Calculated properties

compound, system, theory, remark, oxygen-17 quadrupolar coupling C_Q [MHz], EFG asymmetry parameter η
reduced-density amorphous InGaZnO₄ (ρ = 5.24 g cm⁻³), "O atom (of a hydroxyl; neighbours In at 2.12 Å (which has 5 O), In at 2.19 Å (6 O); H at 0.969 Å; 0.97 Å from the defect) at an O vacancy holding two H (charge +2; as one H on metal and a hydroxyl; the missing O was bonded to 2 In and 1 Ga; nearest metals Ga at 1.8 Å, In at 2.3 Å, In at 2.4 Å, Ga at 3.2 Å and In at 3.4 Å)", LAK on r²SCAN geometries, "such values missed their lab check; a learned potential made the glass; the sign means little, as η is near 1", -6.91, 0.97